According to r2SCAN meta-GGA, SiGe (P6̄m2, no. 187) (+0.8% (0001) biaxial strain) has a strain normal to the (0001) plane of -0.201 %.
According to DFT (PBE), t-platinum dibismuthide (-1% (0001) biaxial strain) has a strain normal to the (0001) plane of 1.263 %.
According to DFT (PBE), SnSi₇ (R3m, no. 160) (-1% (0001) biaxial strain) has a strain normal to the (0001) plane of 0.476 %.
At the r2SCAN+D3(BJ) level, WMoS₃Se (P3m1, no. 156) (-1.2% (0001) biaxial strain) shows a strain normal to the (0001) plane of 0.484 %.
According to DFT-LDA, Hf₂ZrNb₃N₆ (P3m1, no. 156) (+2% (0001) biaxial strain) has a strain normal to the (0001) plane of -1.838 %.
At the DFT (PBEsol) level, CoNi₃Al₄ (R3̄m, no. 166) (+1.5% (0001) biaxial strain) shows a strain normal to the (0001) plane of -0.716 %.
According to r2SCAN+D3(BJ), Sn₂SSe₃ (P3̄m1, no. 164) (-1% (0001) biaxial strain) has a strain normal to the (0001) plane of 0.823 %.
At the DFT (PBEsol) level, Fe₂InO₄ (R3̄m, no. 166) (-3% (0001) biaxial strain) shows a strain normal to the (0001) plane of 3.299 %.
At the r2SCAN meta-GGA level, La₃Ag₃Si₂Ge (P6̄, no. 174) (-1% (0001) biaxial strain) shows a strain normal to the (0001) plane of 0.795 %.
At the DFT (PBE) level, PbSb2O6-type SrSb2O6 (P-31m) (-1.5% biaxial strain in the (0001) plane) shows a strain normal to the (0001) plane of 1.415 %.
According to r2SCAN meta-GGA, Na₂BiSbO₆ (R3, no. 146) (+1% (0001) biaxial strain) has a strain normal to the (0001) plane of -0.674 %.
At the PBE+D3(BJ) level, In₃GaSe₃S (P3m1, no. 156) (-2% (0001) biaxial strain) shows a strain normal to the (0001) plane of 1.183 %.
At the DFT (PBE) level, Pb4S2SeTe (R3m) (-1% biaxial strain in the (0001) plane) shows a strain normal to the (0001) plane of 1.014 %.
At the rev-vdW-DF2 level, CrSSe (P3m1) (+0.5% biaxial strain in the (0001) plane) shows a strain normal to the (0001) plane of -0.486 %.
According to r2SCAN meta-GGA, SrCu₂As₂ (P3̄m1, no. 164) (+1.2% (0001) biaxial strain) has a strain normal to the (0001) plane of -1.306 %.
According to DFT (PBEsol), Ni₄AuCuSn₂ (R3̄m, no. 166) (+3% (0001) biaxial strain) has a strain normal to the (0001) plane of -2.041 %.
At the DFT (PBE) level, TaNbC₂ (P6̄m2, no. 187) (-1.5% (0001) biaxial strain) shows a strain normal to the (0001) plane of 0.547 %.
According to PBE+D3(BJ), WMoS₃Te (P3m1, no. 156) (+3% (0001) biaxial strain) has a strain normal to the (0001) plane of -1.036 %.
According to DFT (PBEsol), Na₂MgSn (P6₃/mmc, no. 194) (-3% (0001) biaxial strain) has a strain normal to the (0001) plane of 1.065 %.
According to r2SCAN meta-GGA, Cd₄SSe₂Te (P3m1, no. 156) (-1% (0001) biaxial strain) has a strain normal to the (0001) plane of 0.901 %.
According to r2SCAN meta-GGA, TiNb₃C₂N₂ (P3m1, no. 156) (+0.5% (0001) biaxial strain) has a strain normal to the (0001) plane of -0.153 %.
According to DFT (PBE), Ge3Si3N8 (P-6) (+1% biaxial strain in the (0001) plane) has a strain normal to the (0001) plane of -0.382 %.
At the DFT (PBE) level, Pd6GeSi2 (P-6) (-1.5% biaxial strain in the (0001) plane) shows a strain normal to the (0001) plane of 2.362 %.
According to PBE+D3(BJ), Sn₄SSe₅Te₂ (P3m1, no. 156) (+1% (0001) biaxial strain) has a strain normal to the (0001) plane of -1.036 %.